Simulation summary

The N_O defect in rutile (TiO₂) (1 in every 16 substituted) was studied in DFT (PBE), where its substitution energy E_sub equals 4.9 eV.
Ag substituting for Mg (6-fold site) in alpha-Mg3Bi2 (P-3m1) (1 in 18) was studied in DFT (PBEsol) (remark: doubtful), where its substitution energy E_sub equals 1.3 eV.
Within AM05, the Ir_Ru defect in RuNiAgAl₂ (#107) (1 in every 5 substituted) (remark: doubtful: it includes the strain energy of another functional's geometry) is found to have a substitution energy E_sub of -0.8 eV.
Within SevenNet-0 (machine-learned potential), Zr substituting for W in NbWCN (Pmm2) (under -4.5% of biaxial strain in the (010) plane (on the ordered crystal's own axes), 1 in 8) is found to have a substitution energy E_sub of -1.7 eV.
Ru substituting for Co (next to 12 Co) in FeCo3 (P4/mmm) (1 in 24) was studied in DFT (PBEsol), where its substitution energy E_sub equals 0.7 eV.
The Sb_Pb defect in ordered PbS₀.₅Se₀.₅ (#166) (+1.5% (0001) biaxial strain ({111} of the parent cubic lattice), 1 out of 14 replaced) was studied in DFT (PBEsol) (remark: doubtful), where its substitution energy E_sub equals 0.7 eV.
Within DFT (PBEsol), the In_Ga defect (6-fold site) in inverse spinel MgGa₂O₄ (#74) (1 in every 8 substituted) is found to have a substitution energy E_sub of 1.3 eV.
Within DFT (PBE), the W_Bi defect in K₂BiNbO₆ (#225) (1 in every 4 substituted) (remark: doubtful: it includes the strain energy of another functional's geometry) is found to have a substitution energy E_sub of -7.3 eV.
The Sr_La defect in LaIrSi₃ (#107) (1 in every 5 substituted) was studied in r2SCAN meta-GGA, where its substitution energy E_sub equals 1.1 eV.
Within DFT (PBE), the As_Se defect in chalcopyrite AgGaSe₂ (1 in every 16 substituted) is found to have a substitution energy E_sub of 1.3 eV.
The P_O defect (site 3 of 4) in orthorhombic LaTaO₄ (1 in every 16 substituted) was studied in DFT (PBEsol) (remark: doubtful: it includes the strain energy of another functional's geometry), where its substitution energy E_sub equals 7.0 eV.
Within PET-OMat-S (machine-learned potential), P substituting for S (site 2 of 3) in NbWS3Se (P3m1) (1 in 12) (remark: doubtful: it includes the strain energy of another functional's geometry) is found to have a substitution energy E_sub of 1.4 eV.
The As_S defect (next to 3 Hf) in ordered Hf₀.₅Zr₀.₅S₂ (#164) ((0001)-oriented, in-plane biaxial strain of +1.5%, 1 of 16 sites doped) was studied in r2SCAN meta-GGA (remark: doubtful: it includes the strain energy of another functional's geometry), where its substitution energy E_sub equals 3.1 eV.
Within DFT (PBE), the Pb_Zr defect in ZrSe (#194) (1 in every 18 substituted) is found to have a substitution energy E_sub of 3.2 eV.
Within DFT (PBE), Bi substituting for Se in PbSnSSe (Pmm2) (1 in 8) (remark: doubtful) is found to have a substitution energy E_sub of 1.7 eV.
Within WC, Ta substituting for Nb in KSrNbPO6 (F-43m) (1 in 4) (remark: doubtful: it includes the strain energy of another functional's geometry) is found to have a substitution energy E_sub of -0.1 eV.